Computed values

Compound; Symmetry; System; Theory; Remark; Result
rock-salt magnesium oxide; -; Fe-on-Mg substitution, net spin 5 μB at charge +1 and 4 μB at charge 0; DD-r2SCAN; "the carrier changes its orbital on the way; from an extrapolated curve; such barriers missed their lab check, and real ones can be far lower"; ΔEb for electron capture, q = +1 (classical, from potential energy curves along the configuration coordinate) 1.93 eV
zinc-blende silicon carbide; -; Mg-on-Si substitution, net spin 3 μB at charge +1 and 2 μB at charge 0; HISS; "the carrier changes its orbital on the way; from an extrapolated curve; such barriers missed their lab check, and real ones can be far lower"; ΔEb for electron capture, q = +1 (classical, from potential energy curves along the configuration coordinate) 1.30 eV
cubic yttria; Ia-3, No. 206; N-on-O substitution, net spin 1 μB at charge +2 and 0 μB at charge +1; r2SCAN; "one charge is never the lowest (negative U); the spin is unsure; the host also self-traps holes; such barriers missed their lab check, and real ones can be far lower"; "hole capture barrier Eb (classical, CCD, initial charge state q = +1) 0.00 eV; Marcus barrier height for hole trapping at the defect with charge +1 0.00 eV"
beta-Si3N4; P63/m; C on Si's site next to a vacancy of N, on the N site with 3 Si neighbours at a mean 1.73 Å, net spin 0 μB at charge +1 and 1 μB at charge 0; r2SCAN; such barriers missed their lab check, and real ones can be far lower; "hole capture barrier Eb (classical, CCD, initial charge state q = 0) 0.44 eV; Marcus barrier height for hole trapping at the defect with charge 0 0.54 eV"
rutile (titanium dioxide); -; Tc-on-Ti substitution, net spin 2 μB at charge +1 and 3 μB at charge 0; HISS; "the carrier changes its orbital on the way; depends on the cell's size; the host also self-traps holes; from an extrapolated curve; such barriers missed their lab check, and real ones can be far lower"; hole capture barrier Eb (classical, CCD, initial charge state q = 0) 0.10 eV
zinc-blende GaP; F-43m; Ti on Ga's site, net spin 1 μB at charge 0 and 2 μB at charge -1; HSE06; such barriers missed their lab check, and real ones can be far lower; "ΔEb for electron capture, q = 0 (classical, from potential energy curves along the configuration coordinate) 1.02 eV; Marcus barrier height for electron trapping at the defect with charge 0 0.95 eV"
bixbyite indium(III) oxide; -; Ag-on-In substitution, on the In site with 6 O neighbours at a mean 2.18 Å, net spin 1 μB at charge +1 and 0 μB at charge 0, in a metastable form at charge 0; r2SCAN; "a lower electronic state was found; from an extrapolated curve; such barriers missed their lab check, and real ones can be far lower"; ΔEb for electron capture, q = +1 (classical, from potential energy curves along the configuration coordinate) 0.01 eV
monoclinic gallium(III) oxide; -; Mo-on-Ga substitution, on the Ga site with 6 O neighbours at a mean 2.00 Å, net spin 0 μB at charge +3 and 1 μB at charge +2, in a metastable form at charge +3; HISS; "from an extrapolated curve; such barriers missed their lab check, and real ones can be far lower"; ΔEb for electron capture, q = +3 (classical, from potential energy curves along the configuration coordinate) 1.58 eV
alpha-quartz germania; P3₁21, No. 152; Hf-on-Ge substitution, net spin 1 μB at charge +1 and 0 μB at charge 0; HSE06; "from an extrapolated curve; such barriers missed their lab check, and real ones can be far lower"; "hole capture barrier Eb (classical, CCD, initial charge state q = 0) 0.17 eV; Marcus barrier height for hole trapping at the defect with charge 0 0.19 eV"
monoclinic hafnia; P2₁/c, No. 14; Ca-on-Hf substitution next to F at an interstitial site, net spin 1 μB at charge -2 and 0 μB at charge -3, in a metastable form at charge -2; HISS; "one charge is never the lowest (negative U); such barriers missed their lab check, and real ones can be far lower"; "ΔEb for electron capture, q = -2 (classical, from potential energy curves along the configuration coordinate) 0.76 eV; Marcus barrier height for electron trapping at the defect with charge -2 0.87 eV"
monoclinic InGaZnO₄ (IGZO); P2/m, No. 10; N-on-O substitution next to a Sn-on-In substitution, with its cations ordered, on the In site with 6 O neighbours at a mean 2.19 Å and the O site with 1 Ga + 3 In neighbours at a mean 2.15 Å, net spin 1 μB at charge +1 and 0 μB at charge 0; DD-r2SCAN; "the pair isn't bound at some charges; such barriers missed their lab check, and real ones can be far lower"; "ΔEb for electron capture, q = +1 (classical, from potential energy curves along the configuration coordinate) 0.32 eV; Marcus barrier height for electron trapping at the defect with charge +1 0.37 eV; hole capture barrier Eb (classical, CCD, initial charge state q = 0) 0.10 eV; Marcus barrier height for hole trapping at the defect with charge 0 0.06 eV"
ZnTe; F-43m; vacancy of Zn, net spin 1 μB at charge -1 and 0 μB at charge -2; HSE06; "from an extrapolated curve; such barriers missed their lab check, and real ones can be far lower"; "hole capture barrier Eb (classical, CCD, initial charge state q = -2) 0.33 eV; Marcus barrier height for hole trapping at the defect with charge -2 0.20 eV"
alpha-Al2O3; R-3c; Mo on Al's site, net spin 2 μB at charge -1 and 1 μB at charge -2; HSE06; such barriers missed their lab check, and real ones can be far lower; "ΔEb for electron capture, q = -1 (classical, from potential energy curves along the configuration coordinate) 0.16 eV; Marcus barrier height for electron trapping at the defect with charge -1 0.16 eV"
α-quartz SiO2; P3221; P on Si's site next to interstitial H, net spin 0 μB at charge 0 and 1 μB at charge -1; r2SCAN; "one charge is never the lowest (negative U); one vibration describes it poorly; from an extrapolated curve; such barriers missed their lab check, and real ones can be far lower"; "ΔEb for electron capture, q = 0 (classical, from potential energy curves along the configuration coordinate) 0.61 eV; Marcus barrier height for electron trapping at the defect with charge 0 0.55 eV; Marcus barrier height for hole trapping at the defect with charge -1 1.12 eV"
ordered Hf₀.₅Zr₀.₅O₂; Pc, No. 7; Hf-site vacancy, net spin 0 μB at charge -2 and 1 μB at charge -3, in a metastable form at charge -3; r2SCAN; "one charge is never the lowest (negative U); one vibration describes it poorly; from an extrapolated curve; such barriers missed their lab check, and real ones can be far lower"; ΔEb for electron capture, q = -2 (classical, from potential energy curves along the configuration coordinate) 0.08 eV
wurtzite zinc oxide; -; Sn-on-Zn substitution next to H at an interstitial site, net spin 0 μB at charge +3 and 1 μB at charge +2, in a metastable form at charge +3; HSE06; "one charge is never the lowest (negative U); the pair isn't bound at some charges; one vibration describes it poorly; such barriers missed their lab check, and real ones can be far lower"; hole capture barrier Eb (classical, CCD, initial charge state q = +2) 0.12 eV
monoclinic zirconium dioxide; P2₁/c, No. 14; C at an interstitial site, net spin 1 μB at charge -1 and 0 μB at charge -2, in a metastable form at charge -2; r2SCAN; "one charge is never the lowest (negative U); the host also self-traps holes; such barriers missed their lab check, and real ones can be far lower"; "hole capture barrier Eb (classical, CCD, initial charge state q = -2) 1.04 eV; Marcus barrier height for hole trapping at the defect with charge -2 0.80 eV"
wurtzite aluminum nitride; -; Mn-on-Al substitution, net spin 3 μB at charge +1 and 4 μB at charge 0; r2SCAN; "from an extrapolated curve; such barriers missed their lab check, and real ones can be far lower"; hole capture barrier Eb (classical, CCD, initial charge state q = 0) 0.11 eV
h-boron nitride; P6₃/mmc, No. 194; B antisite on the N site, net spin 1 μB at charge +1 and 0 μB at charge 0; HSE06; "one vibration describes it poorly; such barriers missed their lab check, and real ones can be far lower"; "hole capture barrier Eb (classical, CCD, initial charge state q = 0) 0.03 eV; Marcus barrier height for hole trapping at the defect with charge 0 0.06 eV"
diamond (carbon); -; substitutional Al impurity next to H at an interstitial site, net spin 1 μB at charge -1 and 0 μB at charge -2; r2SCAN; "the pair isn't bound at some charges; such barriers missed their lab check, and real ones can be far lower"; "ΔEb for electron capture, q = -1 (classical, from potential energy curves along the configuration coordinate) 0.03 eV; Marcus barrier height for electron trapping at the defect with charge -1 0.03 eV"
hafnon (hafnium silicate); -; Ge-on-Hf substitution, net spin 0 μB at charge 0 and 1 μB at charge -1; HSE06; "one charge is never the lowest (negative U); from an extrapolated curve; such barriers missed their lab check, and real ones can be far lower"; ΔEb for electron capture, q = 0 (classical, from potential energy curves along the configuration coordinate) 0.28 eV
zinc-blende Si₀.₅Ge₀.₅; -; Si-site vacancy next to H at an interstitial site, an ordered alloy, net spin 0 μB at charge +1 and 1 μB at charge 0; HSE06; "from an extrapolated curve; such barriers missed their lab check, and real ones can be far lower"; ΔEb for electron capture, q = +1 (classical, from potential energy curves along the configuration coordinate) 1.41 eV
diamond-cubic germanium; -; substitutional C impurity next to a substitutional S impurity, net spin 1 μB at charge +1 and 0 μB at charge 0; r2SCAN; "from an extrapolated curve; such barriers missed their lab check, and real ones can be far lower"; hole capture barrier Eb (classical, CCD, initial charge state q = 0) 0.00 eV
diamond cubic silicon; Fd-3m, No. 227; substitutional As impurity next to F at an interstitial site, net spin 0 μB at charge +2 and 1 μB at charge +1; HSE06; "one charge is never the lowest (negative U); the pair isn't bound at some charges; such barriers missed their lab check, and real ones can be far lower"; hole capture barrier Eb (classical, CCD, initial charge state q = +1) 0.13 eV